Simulation summary

When Be2Li6O5 (C2) is calculated with DFT (r2SCAN), the D_calc is 2.20 g cm⁻³, the energy relative to the most stable decomposition products is 62 meV atom⁻¹ and the crystal binding energy relative to isolated atoms is 4.64 eV atom⁻¹.
When ordered Cd0.5Zn0.5Te (I-42d) is calculated with DFT (r2SCAN), the total magnetic moment per atom is 0.00 μB per atom.
We ran DFT (PBEsol) on ZrZn2Al (P4/mmm) and found that its bulk modulus B is 112 GPa.
We ran hybrid DFT (HSE06) on TiPbBa2O6 (Fm-3m) and found that its calculated minimum vertical gap between the valence and conduction bands is 3.00 eV.
When V3CuN2 (P-6m2) is calculated with DFT (r2SCAN), the formation energy from the elements is -0.78 eV atom⁻¹.
We ran r2SCAN+U on CoCd2TeO6 (P2_1/c) and found that its volume is 11.6 Å³/atom.
When Ta7MoN8 (Imm2) is calculated with DFT (r2SCAN), the bulk modulus B is 361 GPa.
When SrLaAlSiO6 (F-43m) is calculated with TASK, the calculated difference between the minimum direct gap and the fundamental gap with the TASK functional is 0.07 eV.
When Co3VSi6(101) (P-4c2) (without spin polarization) is calculated with DFT (r2SCAN) (remark: perhaps lowered by a distortion), the E_surf is 1.30 J m⁻².
When GeSi4As (R-3m) is calculated with r2SCAN+D4, the exfoliation energy (E_exf) is 16.0 meV/Å^2 and the exfoliation energy without dispersion correction is 4 meV/Å^2.
Experiment gives SiC (P63mc) a formation enthalpy of -66.6 kJ/mol (4H). We ran hybrid DFT (HSE06) on 4H-SiC and found that its formation energy from the elements is -0.28 eV atom⁻¹.
When Na3ScCl6 (P1) is calculated with r2SCAN+rVV10, the volume is 24.5 Å³/atom.
When BaThSc2PtGeN (P4/nmm) is calculated with DFT (r2SCAN), the energy relative to the most stable decomposition products is 38 meV atom⁻¹ and the total DOS at the Fermi energy is 0.39 per eV per atom.
We ran DFT (r2SCAN) on AlOs4TaTiSc (P4/mmm) and found that its bulk modulus B is 253 GPa.
Measurements on ZrSiO4 (I41/amd) find a formation enthalpy of -3.5125 eV/atom (zircon). When ZrSiO4 (I4_1/amd) is calculated with hybrid DFT (HSE06), the formation energy from the elements is -3.29 eV atom⁻¹.
We ran DFT (r2SCAN) on Sr5O4Te (Cmmm) and found that its volume is 22.4 Å³/atom.
We ran DFT (r2SCAN) on ordered In0.5Ga1.5GeS (C2) and found that its formation energy from the elements is -0.36 eV atom⁻¹.
When Y5Ni10Cu2 (Imm2) is calculated with DFT (r2SCAN), the volume is 15.6 Å³/atom.
We ran r2SCAN+U on Li3Co2Fe3O8 (Im-3m) and found that its highest magnetic moment on any atom is 3.95 μB and its magnetization is 0.00 T.
Experiment gives TaSi2 (P6222) a density of 9.08 g/cm³. We ran r2SCAN+rVV10 on C40 TaSi2 and found that its D_calc is 9.16 g cm⁻³, its energy relative to the most stable decomposition products is -122 meV atom⁻¹, its crystal binding energy relative to isolated atoms is 6.48 eV atom⁻¹ and its total DOS at the Fermi energy is 0.31 per eV per atom.
When BiLuO4 (I4_1/amd) is calculated with HSE06+D3, the calculated energy gap is 2.49 eV.
When the (001) surface of Sb(SeO3)F3 (C2/m) is calculated with r2SCAN+rVV10, the E_surf is 0.10 J m⁻².
We ran DFT (r2SCAN) on Zn3Cu2Zr (P6/mmm) and found that its formation energy from the elements is -0.24 eV atom⁻¹.
When CoSeO3·H2O (P2_1/c) is calculated with r2SCAN+U+rVV10, the highest magnetic moment on any atom is 2.60 μB, the magnetization is 0.00 T and the energy of the lowest non-ferromagnetic order relative to the ferromagnetic state is -8 meV per magnetic atom.
When CuGeSbTe (P-42_1m) is calculated with r2SCAN+rVV10, the bulk modulus B is 58 GPa.
We ran DFT (r2SCAN) on W3TiC4(01-12) (R3m) and found that its E_surf is 3.31 J m⁻².
We ran r2SCAN+D4 on LuTe3 (P-1) and found that its total magnetic moment per atom is 0.00 μB per atom.
When CdLi2GeO4 (I-42m) is calculated with hybrid DFT (HSE06), the calculated minimum vertical gap between the valence and conduction bands is 4.14 eV, the calculated band gap with SOC is 3.97 eV, the D_calc is 4.73 g cm⁻³ and the energy relative to the most stable decomposition products is 15 meV atom⁻¹.
We ran r2SCAN+D4 on MoTeSe (P-3m1) and found that its volume is 23.2 Å³/atom.
When BeHgTe2 (I-42d) is calculated with hybrid DFT (HSE06), the calculated energy gap is 1.89 eV.
We ran an optimally tuned hybrid with spin-orbit coupling on InTeI (Pmn21) and found that its calculated energy gap is 2.64 eV.
We ran DFT (r2SCAN) on Ru8Ag8O27 (P-1) (remark: the magnetic order is undecided) and found that its highest magnetic moment on any atom is 1.28 μB, its magnetization is 0.01 T and its spin polarization ratio at the Fermi energy (absolute value) is 30 %.